Calculated properties

unsupported 8-cation-layer Hf0.5Zr0.5O2 (110) slab cleaved from the monoclinic P21/c phase, Hf and Zr in alternate planes, with 1 NH3 taken up on each face per 38 Å² cell by r2SCAN+rVV10 (remark: not checked against measurements; sensitive to the arrangement of H; the k-mesh can miss a band edge) → IP (surface with the higher vacuum level) 4.82 eV, IE (lower-E_vac face) 4.65 eV